First-principles data

Within r2SCAN+rVV10, an unsupported 8-cation-layer HfO$_2$ (110) slab cleaved from the cubic Fm-3m phase (with 2 H2O taken up on each face per 36 Å² cell) (remark: not checked against measurements; the film left that phase as it relaxed, and what it became depends on the search) is found to have an average bond length of 3-fold coordinated surface O of 2.08 Å, a mean net Bader charge of surface O coordinated to 3 metal atoms of -1.30 e, an average metal–OH bond length of surface μ_1-OH of 2.08 Å, an average Bader charge of surface OH bonded to 1 cation of -0.70 e, an average bond length d$_{avg}$ between surface OH and its 2 coordinating cations of 2.23 Å and an average Bader charge of surface OH bonded to 2 cations of -0.71 e.
Within optB86b-vdW, a parallel bilayer of H-MoTe2 in AbA AbA stacking (under a vertical pressure of 1 GPa, sites lettered from the bottom, anions in capitals) (remark: not checked against measurements; sensitive to the choice of valence shells) is found to have a H − H(AbA BcB) of 138.10 meV per unit cell and a distance from the top atomic plane of the lower layer to the bottom atomic plane of the upper layer of 3.999 Å.
The reaction Ru(EtCp)2 → C14H17Ru* + H* (by C-H scission, on the surface's metal atoms; Ru(EtCp)2 = bis(ethylcyclopentadienyl)ruthenium) at a full inhibitor layer of butanal (bound by butanal → C4H7O* + ½ H2; 5.6 per nm²), less one molecule per cell, on bare TiN(100) surface (1.78 nm² cell) was studied in optB88-vdW//r2SCAN+rVV10 (remark: not checked against measurements; a higher saddle may lie on the way; an unconfirmed saddle), where its apparent activation energy relative to the separated reactants equals 1.45 eV, its activation energy E$_a$ referenced to the adsorbed state equals 2.29 eV and its change in transition-state energy on inhibition, inhibited minus uninhibited, most favourable site on each surface equals 1.23 eV.
A free-standing 0.75 nm diameter [010] nanowire of RhSi [Pnma] (10 atoms per repeat, as Rh5Si5) was studied in RPBE on rescaled r2SCAN geometries (remark: this method missed its lab check on elements' work functions), where its workfunction ϕ equals 4.18 eV.
the gas-phase DEA reaction NCl$_3$ + e⁻ → NCl$_2$ + Cl⁻ was studied in CCSD(T)//ωB97X-D3(BJ) (remark: not checked against measurements), where its thermochemical threshold E$_{th}$(0 K) equals -2.07 eV.
the fourth transition state in the aqueous cleavage of the Si-O bond of Si(OH)F2-OSiH3 (a cluster model of SiO2) by HF2⁻ (6 further explicit waters, etchant at 1 mol/L, associative path; at this point: Si-O breaks) was studied in ωB97M-V/SMD//B3LYP-D4, where its Si(central)–O(leaving) Wiberg index equals 0.12, its partial charge on the central Si from IAO population analysis equals 2.01 e and its IAO atomic charge on the departing O atom equals -0.87 e.
Within B2GP-PLYP-D3(BJ)//ωB97X-D3(BJ), the gas-phase dissociative electron attachment e⁻ + ScI2 → ScI⁻ + I (remark: not checked against measurements) is found to have a thermochemical threshold E$_{th}$(0 K) of 2.43 eV.
Within LAK with a full core hole on r2SCAN geometries, an O atom (neighbours In at 2.11 Å (which has 6 O), In at 2.12 Å (6 O), In at 2.21 Å (6 O)) in amorphous multicomponent oxide with In, Ga and Zn cations in a mole ratio of 5:1:3 (defect-free, quenched sample 1, 1 eV broadening, energy scale calibrated to ZnO's measured peak) (remark: such values missed their lab check; a learned potential made the glass) is found to have a position of the 5th of 5 absorption peaks at the O K edge of 547.2 eV.